Task: estimate the r²SCAN with HSE06 band edges result for a samarium-on-sodium substitution (SmNa) in Ga2Na2GeO6 [C2/m, no. 12] (under the most favorable growth conditions for the defect) (remark: further charges may be stable).
Answer: defect formation energy with EF halfway between the VBM and CBM 0.88 eV

Task: estimate the r²SCAN+rVV10 with HSE06 band edges result for a selenium vacancy (VSe) in La4N2Se3 [C2/c, no. 15] (Wyckoff 4e, fractional coordinates (0, 0.4, 0.25), defect formation energy minimized over allowed chemical potentials) (remark: further charges may be stable).
Answer: defect formation energy with EF halfway between the VBM and CBM -0.79 eV

Q: What does r²SCAN with HSE06 band edges give for a hafnium-on-barium substitution (HfBa) in tetragonal perovskite TiBaO3 (under the most favorable growth conditions for the defect) (remark: further charges may be stable; By its imaginary polar vibration the perfect crystal would distort at 0 K, and these numbers are for the undistorted form)?
A: The defect formation energy with EF halfway between the VBM and CBM is -1.29 eV.

Task: estimate the r²SCAN+rVV10 with HSE06 band edges result for a titanium-on-niobium substitution (TiNb) in NbOF3 [Cmcm, no. 63] (under the most favorable growth conditions for the defect) (remark: further charges may be stable).
Answer: defect formation energy with EF halfway between the VBM and CBM 1.59 eV

Q: What does r²SCAN with HSE06 band edges give for F on Se's site in YSeF [P21/m] (site 2e at 0.16 0.25 0.99, in the growth that favours it most) (remark: further charges may be stable)?
A: The defect formation energy with EF halfway between the VBM and CBM is 0.44 eV.

Task: estimate the r²SCAN with HSE06 band edges result for an aluminum-on-germanium substitution (AlGe) in clinopyroxene MgGeO3 (under the most favorable growth conditions for the defect).
Answer: defect formation energy with EF halfway between the VBM and CBM 0.95 eV

Task: estimate the r²SCAN+rVV10 with HSE06 band edges result for a manganese-on-magnesium substitution (MnMg) in Mg4TeSe3 [R3m, no. 160] (at (0, 0, 0) on Wyckoff site 3a, growth optimized to form this defect).
Answer: defect formation energy with EF halfway between the VBM and CBM 0.06 eV

Task: estimate the r²SCAN with HSE06 band edges result for a manganese-on-magnesium substitution (MnMg) in Mg3CaSiN4 [I4_1/a, no. 88] (16f position, fractional coordinates 0.02, 0.09, 0.06, synthesis conditions most favouring the defect).
Answer: defect formation energy with EF halfway between the VBM and CBM 0.53 eV